Computed values

Within PET-OMAD-S+D3(BJ) (machine-learned potential), SmSI-type HfNCl (+2.4% isotropic strain within the (0001) plane) is found to have an elastic strain energy of 15.36 meV per atom and an average in-plane stress (σxx + σyy)/2 (tensile > 0) of 6.086 GPa. Within MACE-MPA-0 (machine-learned potential), ordered Sn₀.₅Si₀.₅O₂ (#65) (+2% isotropic strain within the (010) plane) is found to have an elastic strain energy of 16.55 meV per atom and an average in-plane stress (σxx + σyy)/2 (tensile > 0) of 12.36 GPa. 4H-SiC (#186) (+2% isotropic strain within the (0001) plane) was studied in PET-OMat-S (machine-learned potential), where its elastic strain energy equals 14.42 meV per atom and its average in-plane stress (σxx + σyy)/2 (tensile > 0) equals 10.53 GPa. Within PBE+D4, GaSb (-4.5% isotropic strain within the (111) plane) is found to have an elastic strain energy of 48.36 meV per atom and an average in-plane stress (σxx + σyy)/2 (tensile > 0) of -6.332 GPa. PbBi₂TiO₆ (#146) (+1% isotropic strain within the (0001) plane) was studied in MACE-MPA-0+D3(BJ) (machine-learned potential), where its elastic strain energy equals 1.800 meV per atom and its average in-plane stress (σxx + σyy)/2 (tensile > 0) equals 1.947 GPa. Within PBE+D3(BJ), MoSTe (#164) (+1.6% biaxial strain in (0001), no Poisson relaxation) is found to have an elastic strain energy of 6.464 meV per atom and an average in-plane stress (σxx + σyy)/2 (tensile > 0) of 3.219 GPa. Zn4ZrSb2As2 (P4/mmm) (+1.5% biaxial strain in the (001) plane) was studied in GGA-PBEsol (remark: doubtful), where its elastic strain energy equals 3.676 meV per atom. Within GGA-PBE, Na₂In₂GeS₆ (#9) (uniaxial strain ∥ [100]: +2.25%) is found to have an elastic strain energy of 0.772 meV per atom and a σ (uniaxial, tension positive) of 0.463 GPa.